Within PBE0-D3(BJ)//ωB97X-D3(BJ), dissociative ionization of gaseous SiH(NH2) to SiH⁺ + NH2 + 2e⁻ by electron impact (remark: not checked against measurements) is found to have a thermochemical threshold at 0 K of 12.48 eV. Within r²SCAN-D4//ωB97X-D3(BJ), the gas-phase dissociative electron attachment e⁻ + Si(OH)(OMe)3 → Si(OMe)3 + OH⁻ (remark: not checked against measurements) is found to have a thermochemical threshold at 0 K of 4.01 eV. Within PBE0-D3(BJ)//ωB97X-D3(BJ), the electron-induced ion-pair dissociation of gaseous AlCl2(NC4H8) into the AlCl2⁻ anion and a rearranged NC4H8⁺ cation (ligand: pyrrolidino) (remark: not checked against measurements) is found to have a thermochemical threshold at 0 K of 6.80 eV. the gas-phase dissociative electron attachment e⁻ + Ga(allyl)Me2 → Ga(allyl)Me + CH3⁻ was studied in r²SCAN-D4//ωB97X-D3(BJ) (remark: not checked against measurements), where its thermochemical threshold at 0 K equals 3.05 eV.